Computed values

formula  case  method  E_vac − E_CBM [eV]
magnesium titanium oxide MgTi3O6  slab model of the (11-20) surface, about 8 Å thick (on the ordered crystal's own axes), with C for the outermost O  r2SCAN meta-GGA  4.58